- Ge(100)-(2×1):H with one H per dimer atom, methylsilane adsorbed, supercell area of 1.28 nm²: transition-state theory on ωB97M-V//r²SCAN+rVV10 (remark: not checked against measurements) log10 of the rate coefficient for molecular desorption in s⁻¹ at 150 °C 12.2, log10 of the rate coefficient for molecular desorption in s⁻¹ at 250 °C 12.7, log10 of the rate coefficient for molecular desorption in s⁻¹ at 350 °C 13.1
- bare W(110), (cyclopentadienyl)tris(dimethylamido)hafnium adsorbed on a full inhibitor layer of (dimethylamino)trimethylsilane (bound by SiMe3(NMe2) → SiC5H14N* + ½ H2; 2.0 per nm²), 1.48 nm² cell: transition-state theory on optB88-vdW//r²SCAN+rVV10 (remark: not checked against measurements; with estimated vibrations) log10 of the rate coefficient for molecular desorption in s⁻¹ at 150 °C 9.7, log10 of the rate coefficient for molecular desorption in s⁻¹ at 250 °C 11.5, log10 of the rate coefficient for molecular desorption in s⁻¹ at 350 °C 12.7